First-principles data

## argutite (GeO₂), Ru-on-Ge substitution (Ru_Ge), charge +1, spin 3/2, about D2h symmetry, nucleus: Ge with 6 O at 1.87 to 1.95 Å, 3.48 Å from the atom with the most spin, mean of 4 alike
PBEsol on HSE06 geometries results
remark: not a gapped ground state in this method; the sign means little, as η is near 1
CQ(⁷³Ge): 17.5 MHz